Computed values

Task: estimate the LDA result for RhPt<sub>2</sub>(001) surface (space group I4<sub>1</sub>/amd) (film thickness 17.4 Å).
Answer: calculated band gap E<sub>g</sub> 0.00 eV

Q: What does PBEsol give for the (100) surface of B2NP (space group Pmn21) (10.0 Å film)?
A: The surface energy per unit area is 0.20 J/m^2.

Task: estimate the HSE06 result for Ba2ZrTaO6 (space group Fm-3m).
Answer: ν<sub>VRH</sub> 0.278, aggregate compressional wave velocity V<sub>P</sub> 6.345 km/s, S-wave velocity of the polycrystalline material 3.521 km/s and θ<sub>D</sub> from the mean sound velocity 482.6 K

Q: What does r2SCAN+D3(BJ) give for a neutral Ga-on-P antisite (site 3 of 8) in Ga3AlP4 (space group P3m1) (48-atom cell, from the pure elements)?
A: The energy of formation is 2.88 eV.

Q: What does HSE06 give for MgTaNi2 (space group P4/mmm)?
A: The calculated band gap E<sub>g</sub> is 0.00 eV.

Task: estimate the MACE-MPA-0 (machine-learned potential) result for Na<sub>Ti</sub> in cubic TiAl<sub>3</sub> (1 in every 8 substituted).
Answer: substitution energy 1.89 eV

Task: estimate the MACE-MPA-0 (machine-learned potential) result for Hf<sub>2</sub>Ru<sub>6</sub>C (space group Fm-3m).
Answer: enthalpy of formation -0.41 eV/atom

Task: estimate the rVV10 result for an isolated sheet of ZrSnS<sub>2</sub>Te<sub>2</sub> (space group Pm) (1-layer).
Answer: electronic DOS in a window of about ±0.2 eV centered on the Fermi energy 0.288 states/eV per atom

Q: What does r2SCAN+D3(BJ)-ATM give for neutral V<sub>In</sub> (site 1 of 8) in a sheet of In<sub>8</sub>TeS<sub>2</sub>Se<sub>5</sub> (32-atom host supercell) (remark: doubtful)?
A: The net spin magnetic moment per cell is 0.333 μ_B and the max. atomic spin moment m<sub>s</sub> is 0.041 μ_B.

Q: What does PBEsol give for Ti<sub>2</sub>GaGe<sub>3</sub>(010) surface (space group Amm2) (film thickness 10.9 Å)?
A: The electronic DOS in a window of about ±0.2 eV centered on the Fermi energy is 0.651 states/eV per atom.

Task: estimate the SevenNet-0 (machine-learned potential) result for La<sub>2</sub>Co<sub>3</sub>RhPt<sub>6</sub> (space group C2/m) (remark: not the ground state).
Answer: VRH shear modulus G 48.77 GPa, Young's modulus (Voigt–Reuss–Hill average) 132.5 GPa, highest Gamma-point phonon wavenumber of the calculated cell 235.6 1/cm, energy relative to the composition-weighted average of LaRh<sub>2</sub>Pt<sub>3</sub> and LaCo<sub>2</sub>Pt<sub>3</sub> in their Cmmm forms -5.471 meV atom⁻¹, ν<sub>VRH</sub> 0.359 and aggregate compressional wave velocity V<sub>P</sub> 4.054 km/s

Q: What does LDA give for a neutral As vacancy (site 3 of 3) in Al7P3As3Sb (space group Imm2) (28-atom cell, from the pure elements) (remark: doubtful: it includes the strain energy of another functional's geometry)?
A: The energy of formation is 4.07 eV.

Task: estimate the LDA result for neutral V<sub>In</sub> in Ni<sub>5</sub>InTe (space group P4/mmm) (28-atom host supercell).
Answer: electronic DOS in a window of about ±0.4 eV centered on the Fermi energy 0.822 states/eV per atom

Task: estimate the BEEF-vdW result for LaIrSiN (space group P4/nmm).
Answer: electronic DOS in a window of about ±0.4 eV centered on the Fermi energy 0.344 states/eV per atom

Task: estimate the PBEsol result for Ti<sub>4</sub>CoAl<sub>3</sub>(010) surface (space group Cm) (film thickness 7.5 Å).
Answer: surface energy per unit area 1.97 J/m^2

Task: estimate the HSE06 result for Eu<sub>La</sub> in NaLaS<sub>2</sub>O<sub>8</sub> (space group P-1) (1 in every 4 substituted).
Answer: calculated largest E<sub>g</sub> near the Fermi energy 3.823 eV, calculated gap between the highest occupied and lowest unoccupied levels 2.350 eV, net spin magnetic moment per cell 6 μ_B and max. atomic spin moment m<sub>s</sub> 5.992 μ_B

Task: estimate the r²SCAN result for TiTa<sub>2</sub>Te<sub>4</sub>(110) surface (space group C2/m) (film thickness 6.9 Å) (remark: doubtful).
Answer: work function Φ 4.54 eV

Task: estimate the mBEEF result for Pt3Cu4 (space group R3).
Answer: electronic DOS in a window of about ±0.4 eV centered on the Fermi energy 0.686 states/eV per atom

Task: estimate the PBEsol result for Zr2PtGe2 (space group P4/mbm).
Answer: enthalpy of formation -0.91 eV/atom

Q: What does PBEsol+U give for Re<sub>V</sub> in Zn<sub>3</sub>V<sub>2</sub>O<sub>8</sub> (space group Cmce) (1 in every 4 substituted)?
A: The net spin magnetic moment per cell is 2 μ_B and the max. atomic spin moment m<sub>s</sub> is 1.181 μ_B.

Task: estimate the rVV10 result for AuI (space group Fddd).
Answer: calculated largest E<sub>g</sub> near the Fermi energy 1.815 eV and calculated gap between the highest occupied and lowest unoccupied levels 1.815 eV

Q: What does r2SCAN+rVV10 give for neutral Ni<sub>Mg</sub> in Mg<sub>6</sub>NiO<sub>8</sub> (space group Fm-3m) (30-atom host supercell)?
A: The calculated largest E<sub>g</sub> near the Fermi energy is 1.195 eV and the calculated gap between the highest occupied and lowest unoccupied levels is 0.895 eV.

Task: estimate the r2SCAN+rVV10 result for a sheet of Zr2Pt3Se10 (space group C2/m) (1 layer).
Answer: orientationally averaged effective hole mass (harmonic average) 0.806 m₀

Q: What does PBEsol give for neutral H<sub>i</sub> in In<sub>5</sub>P<sub>2</sub>As<sub>2</sub>Sb (space group Cm) (30-atom cell, chemical potentials of the pure elements)?
A: The energy of formation is 1.29 eV.

Task: estimate the PBEsol result for BaGa<sub>2</sub>Al<sub>4</sub>(110) surface (space group Cmmm) (film thickness 8.6 Å) (remark: doubtful).
Answer: electronic DOS in a window of about ±0.2 eV centered on the Fermi energy 0.380 states/eV per atom

Q: What does LDA give for the (001) surface of ZrTaSi (space group I4/mmm) (14.6 Å film)?
A: The work function Φ is 2.94 eV.

Task: estimate the r2SCAN+rVV10 result for neutral H<sub>i</sub> in α-PbO2-type MnF<sub>2</sub> (24-atom host supercell).
Answer: net spin magnetic moment per cell 1 μ_B and max. atomic spin moment m<sub>s</sub> 4.414 μ_B

Task: estimate the PBEsol result for Sn<sub>Sb</sub> (site 2 of 2) in Y<sub>5</sub>ScSb<sub>6</sub> (space group C2/m) (1 in every 18 substituted).
Answer: substitution energy 1.24 eV

Task: estimate the HSE06 result for neutral V<sub>Br</sub> (site 3 of 4) in MoBr<sub>3</sub> (space group Pmmn) (32-atom host supercell, Br-rich regime) (remark: doubtful: it includes the strain energy of another functional's geometry).
Answer: energy of formation 3.04 eV

Task: estimate the r²SCAN result for MnCr<sub>2</sub>WO<sub>8</sub> (space group Cmmm) (remark: not the ground state).
Answer: lattice constant a 6.352 Å, unit cell dimension b 6.458 Å, lattice parameter c 5.904 Å, D<sub>calc</sub> 6.455 g/cm3, average nearest-neighbour interatomic distance 1.913 Å and shortest nearest-neighbor distance 1.906 Å

Task: estimate the HSE06 result for InGa<sub>4</sub>As<sub>2</sub>Sb<sub>3</sub>(11-20) surface (space group R3m) (film thickness 6.4 Å).
Answer: VBM depth below vacuum 5.12 eV

Task: estimate the HSE06 result for neutral V<sub>As</sub> in BaMgAsH (space group P4/nmm) (32-atom cell, chemical potentials of the pure elements) (remark: doubtful: it includes the strain energy of another functional's geometry).
Answer: energy of formation 3.97 eV